{"compound": "hexagonal Au2Ni3Sr", "space_group": "P6/mmm", "method": "DFT-r2SCAN", "Fermi-level density of states g(EF) in the presence of SOC [per eV per atom]": 0.71}
{"compound": "rhombohedral ScLa3Sr3Te8", "space_group": "R-3m", "method": "r2SCAN+rVV10", "Fermi-level density of states g(EF) in the presence of SOC [per eV per atom]": 0.38}
{"compound": "hexagonal SnSc4GeN2", "space_group": "P-6m2", "method": "DFT-r2SCAN", "Fermi-level density of states g(EF) in the presence of SOC [per eV per atom]": 0.29}
{"compound": "TaCrAlC", "space_group": "P63mc", "method": "DFT-r2SCAN", "Fermi-level density of states g(EF) in the presence of SOC [per eV per atom]": 0.34, "cohesive energy with SOC [eV per atom]": 5.86}
{"compound": "monoclinic AuGeTe", "space_group": "P21/c", "method": "r2SCAN+rVV10", "Fermi-level density of states g(EF) in the presence of SOC [per eV per atom]": 0.34}
{"compound": "cubic SnNi3", "space_group": "Fm-3m", "method": "DFT-r2SCAN", "Fermi-level density of states g(EF) in the presence of SOC [per eV per atom]": 0.66}
{"compound": "PdAuAl", "space_group": "P-1", "method": "DFT-r2SCAN", "Fermi-level density of states g(EF) in the presence of SOC [per eV per atom]": 0.27}
{"compound": "hexagonal BiMg15", "space_group": "P-6m2", "method": "DFT-r2SCAN", "Fermi-level density of states g(EF) in the presence of SOC [per eV per atom]": 0.37}
{"compound": "PdAu6", "space_group": "R-3m", "method": "DFT-r2SCAN", "Fermi-level density of states g(EF) in the presence of SOC [per eV per atom]": 0.30}
{"compound": "cubic Cr4TaHf", "space_group": "F-43m", "method": "DFT-r2SCAN", "Fermi-level density of states g(EF) in the presence of SOC [per eV per atom]": 0.53, "cohesive energy with SOC [eV per atom]": 4.52}
{"compound": "monoclinic PtFeCa2O6", "space_group": "P21/c", "method": "r2SCAN+U", "Fermi-level density of states g(EF) in the presence of SOC [per eV per atom]": 0.50}
{"compound": "hexagonal InAuLa", "space_group": "P-62m", "method": "DFT-r2SCAN", "Fermi-level density of states g(EF) in the presence of SOC [per eV per atom]": 0.43}
{"compound": "hexagonal AuBa2LiSb2", "space_group": "P-6m2", "method": "r2SCAN+rVV10", "Fermi-level density of states g(EF) in the presence of SOC [per eV per atom]": 0.008}
{"compound": "η-Fe6W6C", "method": "DFT-r2SCAN", "Fermi-level density of states g(EF) in the presence of SOC [per eV per atom]": 0.58, "cohesive energy with SOC [eV per atom]": 6.16}
{"compound": "rhombohedral AcMg3K2F12", "space_group": "R-3m", "method": "DFT-r2SCAN", "Fermi-level density of states g(EF) in the presence of SOC [per eV per atom]": 0.63}
{"compound": "Sc12Co5Sn", "space_group": "Immm", "method": "DFT-r2SCAN", "Fermi-level density of states g(EF) in the presence of SOC [per eV per atom]": 0.54}